Calculated properties

* GaSe (gallium selenide) [I4/mcm], -1.2% strain applied along the [110] axis: LDA theoretical electronic band gap 0.00 eV [experiment: unstrained GaSe (phase not stated): band gap = 2.05 eV (298 K)]
* AlBiSc2O6 [R3]: r²SCAN heat of formation -3.02 eV/atom
* LuIn2AlO6 [R3]: r²SCAN heat of formation -2.64 eV/atom
* Ca2CdH6 [I4/mmm]: PET-OMAD-S (machine-learned potential) B_0 47 GPa
* W2SeTe3 [P3m1]: GW (G0W0@PBE) (remark: doubtful) theoretical electronic band gap 1.02 eV
* ZrHfSe2Te2 [P2/m]: rev-vdW-DF2 average Zr-site bond length (6 nearest neighbors) 2.768 Å
* VTa5N6 [Cm]: r²SCAN heat of formation -1.31 eV/atom
* CuAlTe2, sheet, +1.5% uniaxial strain in its plane, at right angles to a shortest lattice vector: PBEsol electron band mass 0.20 m0
* Hg2SSe [P-4m2], +1% biaxial strain in the (001) plane: MACE-MPA-0 (machine-learned potential) minimum optical phonon frequency ω_min at the Γ point (imaginary modes negative) 18.72 cm^-1
* ZnCd2MgO4 [Pm], under +5.4% shear between [100] and [010]: PBEsol theoretical electronic band gap 0.46 eV
* Al2Se3 (aluminum selenide) [R3], biaxially strained by +2.25% in the (0001) plane: GLLB-SC electron band mass 0.21 m0
* Ta2Mo3C5 [P-6m2]: SevenNet-l3i5 (machine-learned potential) (remark: without LO-TO splitting) highest optical phonon frequency at Γ 692 cm^-1
* AgGaO2 (silver gallium oxide) [P3m1]: r²SCAN (remark: doubtful) N(E) within ~0.2 eV of E_F 0.140 states/eV per atom
* TiMo3C4 [C2/m], +1% biaxial strain in the (001) plane: PET-OMAD-S (machine-learned potential) volume 10.2 A^3/atom
* PtMnO2 [P4/mmm]: WC N(E) within ~0.4 eV of E_F 0.386 states/eV per atom, largest local magnetic moment (spin contribution) 4.348 μB
* wurtzite indium nitride [P6_3mc], (0001) plane strained biaxially by +3%, remaining dimensions unchanged: HSEsol (remark: doubtful: the step to a band edge, which was taken from another method's bands, may not hold here) theoretical electronic band gap 0.35 eV [experiment: unstrained InN (wurtzite, P63mc): band gap = 0.7 eV (298 K, approximate)]
* β′-ZnCu, under an applied pressure of 10 GPa: revPBE+D3(BJ) N(E) within ~0.2 eV of E_F 0.241 states/eV per atom, mean Fermi velocity ⟨v_F⟩ 13.62 10⁵ m/s, isotropically averaged Drude plasma energy 9.836 eV, orientationally averaged ρλ figure of merit 6.976 10⁻¹⁶ Ω m²
* Mn2Al2Ca4O11 [P4/mmm]: HSEsol (remark: not the ground state) magnetic moment 0.32 μB/atom
* VNb2Ta2C5 [Imm2]: BLYP N(E) within ~0.2 eV of E_F 0.419 states/eV per atom
* ZrS2 [P21/c]: PBEsol (remark: doubtful: it includes the strain energy of another functional's geometry) ΔE relative to P42/nmc -166.4 meV/atom
* Cu3ScSe3 [R-3], under an applied pressure of 10 GPa: mBJ direction-averaged hole mass m_h (harmonic mean) 0.385 m0
* ZrHf5N6 [P-6m2], biaxially strained by -3% in the (0001) plane: LAK N(E) within ~0.4 eV of E_F 0.258 states/eV per atom
* Li5Cl4Br [I4/mmm], under an applied pressure of 4 GPa: r2SCAN+rVV10 minimum optical phonon frequency ω_min at the Γ point (imaginary modes negative) 73.31 cm^-1
* Ga2O3 [R-3]: PBEsol static ε_r 14.5 [experiment: Ga2O3 (C2/m): static permittivity = 10 (approximate)]
* HfOTe [P-6m2], lattice parameters set to PtOTe values: PBEsol (remark: doubtful: a control may not isolate what it is meant to, or may not be quite as described) N(E) within ~0.2 eV of E_F 0.063 states/eV per atom
* LuNiP [F-43m]: PBE B_0 117 GPa
* Gd2SeO [R-3m]: PBEsol heat of formation -2.36 eV/atom
* WTe2 (tungsten ditelluride), 2D sheet: PBE+SOC direction-averaged hole mass m_h (harmonic mean) 0.290 m0
* NbLiOH3 [P-1]: PBEsol (remark: doubtful: it includes the strain energy of another functional's geometry) heat of formation -0.72 eV/atom
* ZrSi5C6 [P3m1]: HSE06 theoretical direct band gap 1.304 eV
* Sn2Au3Ag3 [R3m]: PBE N(E) within ~0.2 eV of E_F 0.217 states/eV per atom
* Cu2NiCo [Imm2]: SevenNet-0 (machine-learned potential) B_0 155 GPa